vdW-DF-C09 run on Ti8In(001) surface (space group I4/mmm), thickness t = 5.9 Å finished: density of states within about 0.2 eV of the Fermi level = 1.264 states/eV per atom
GGA-PBEsol run on CaInAs (space group P4/nmm), (100) surface, 12.5 Å film finished: density of states within about 0.2 eV of the Fermi level = 0.300 states/eV per atom
HSE06 run on Hf2GaN(10-10) surface (space group P63/mmc), thickness t = 13.8 Å finished: density of states within about 0.2 eV of the Fermi level = 0.380 states/eV per atom
SG4 run on Ca3Ni4In4, (001)-oriented film, thickness ≈ 8 Å, indices referred to the ordered cell finished: density of states within about 0.2 eV of the Fermi level = 0.759 states/eV per atom